Crystal  System  Functional  Remark  a_iso(¹⁷O) [MHz]  ¹⁷O dipolar hyperfine coupling T (A∥ = a_iso + 2T) [MHz]
m-hafnium oxide  Nb_Hf-Sr_Hf pair, charge 0, spin 1/2, about C1 symmetry, nucleus: O with 2 Hf at 2.03 to 2.09 Å, 1 O at 2.08 Å and 1 Sr at 2.37 Å, with the most spin  r2SCAN on HSE06 geometries  this charge is never the stable one; in a test radical the isotropic part was over 25% off the all-electron value  -81.7  -84.9